Computed values

Calculations on Sb incorporated on the Mg sublattice in chalcopyrite MgSiN2 (1 of 10 replaced) with PBEsol (remark: doubtful: the moment doesn't fit the electron count, so bands are partly filled on this k-mesh) yield a total magnetization of the cell of 0.630 Bohr magnetons and a largest atomic spin magnetic moment of 0.145 Bohr magnetons.

With rVV10, we obtain for N incorporated on the O sublattice (site 10 of 12) in ordered W0.25Mo0.75O3 (space group No. 6) (dopant: N, 4.17%) a total magnetization of the cell of 1 Bohr magnetons and a largest atomic spin magnetic moment of 0.520 Bohr magnetons.